Computed values

Re2O4Cl5 (P1), +1.5% biaxial strain in the (001) plane, other dimensions held
functional: HSE06@PBE
computed band gap: 2.08 eV

W3MoS2Te6 (Pm)
functional: rev-vdW-DF2
computed band gap: 0.00 eV

TiSnTe4, two-dimensional (2D) nanosheet
functional: HSE06
computed band gap: 0.00 eV

YLuAl2O6 (P-3m1)
functional: HSE06@PBE
computed band gap: 5.42 eV

WS2 (P63/mmc), +1% biaxial strain in the (0001) plane, other dimensions held
functional: HSE06@PBE
computed band gap: 1.35 eV
lab value: unstrained WS2 (2H, P63/mmc): band gap 1.35 eV (bulk)

SnCd2Zn3O6 (P3m1)
functional: GGA-PBE
computed band gap: 0.00 eV

spinel disodium molybdate, (001) biaxial strain, ε = +1%
functional: SCAN
computed band gap: 4.81 eV
lab value: unstrained Na2MoO4 (Fd-3m): optical gap 4.57 eV (absorption edge from [F(R)hv]^2 plot, UV-Vis diffuse reflectance)

MoVP2 (Imm2)
functional: GGA-PBEsol
computed band gap: 0.00 eV